Computed values

At the MACE-MPA-0 (machine-learned potential) level, a neutral Ti-on-Nb antisite (Ti_Nb) in TiNbCN (R3m, #160) (28-atom simulation cell, with respect to the elemental phases) shows a formation energy of -1.25 eV.